DFT results

As on Si's site near the interface of SiO2 on Si(001) (model 3) (site in the amorphous SiO2 film, 1.6 Å off interface 2, CN = 4 (O)) was studied in DFT-r2SCAN (remark: one site in one model; shallow levels aren't counted), where its stable charge state at the Si VBM equals 1 e and its stable charge state at the Si CBM equals -1 e. Within r2SCAN+rVV10, a short-circuited TiN(111)/Hf0.5Zr0.5O2(001)/TiN(111) capacitor with a polar Pca2_1 film and Ti-terminated electrodes (8 cation planes thick, ordered alloy, rock-salt TiN strained to fit the film, abrupt single-domain model, polarization counted from cubic fluorite, with 1/2 O added for each outermost cation at its top interface) (remark: not checked against measurements; electrons in the film probably pin an interface's barrier) is found to have a ferroelectric modulation of the two-interface mean electron barrier (P↑ minus P↓) of 0.10 eV. Within ωB97M-V/SMD//B3LYP-D4, the aqueous reaction CH3C(O)OOH + GeF(OH)2(GeH3) → CH3COOH + GeF(OH)2(OGeH3) (undissociated molecules at 1 mol/L in pure water, no explicit solvent) (remark: checked against only a few measurements) is found to have a Gibbs free energy change for the reaction at 25 °C of -355.6 kJ mol⁻¹ and a ΔE_elec of reaction of -361.8 kJ mol⁻¹. Within PBE0-D3(BJ) on r2SCAN+rVV10 geometries, the reaction Mg-O + HF → Mg-F + H-O of one molecule with one Mg-O bond in amorphous-phase MgAl2O4 (at a representative 2.2 Å Mg–O bond, with the attacked Mg coordinated by 5 O, and the leaving O by 2 Al and 2 Mg at 90°, 95° and 106° to that bond) (remark: a learned potential made the glass) is found to have a calculated electronic gap of the cell at k = 0 before the gas molecule enters of 6.05 eV. Within rev-vdW-DF2//r2SCAN+rVV10, the reaction Ni(PF3)3* + PF3(g) → Ni(PF3)4* at the added Ni atom (originally bonded to 3 Ni) on Ni(111) with a single adatom (A = 1.30 nm² per surface cell) (remark: not checked against measurements; a state may be metastable) is found to have a ligand-uptake reaction energy of 0.38 eV. Sn-substituted ZrO2 (monoclinic, P21/c) with a Sn cation fraction of 6.25% (Zr30Sn2O64 SQS supercell, one configuration, matched to the polar phase's (111) plane at +2% biaxial strain, own lowest-energy orientation) was studied in r2SCAN+rVV10, where its volume per cation equals 33.93 Å³ and its in-plane film stress, averaged over the two in-plane directions (tensile > 0) equals -1.7 GPa. gaseous NbCl5(PMe3) (name: pentachloro(trimethylphosphine)niobium) was studied in r2SCAN-D4//ωB97X-D3(BJ) (remark: not checked against measurements), where its first vertical ionization energy equals 9.13 eV, its first adiabatic ionization energy equals 8.48 eV, its electron affinity at the fixed neutral geometry equals 2.14 eV, its EA_ad equals 2.58 eV and its anion VDE equals 2.72 eV. Within r2SCAN on r2SCAN+rVV10 geometries, a free-standing (-111) film of 6 cation layers cut from monoclinic (P21/c) HfO2 (with 2 H2O taken up on each face, doped with 2 Y for Hf and 1 O vacancy per 44 Å² cell, dopants in the middle layers) (remark: not checked against measurements) is found to have a dopant solution energy (bixbyite Y2O3 consumed, monoclinic HfO2 formed) of 0.817 eV per Y.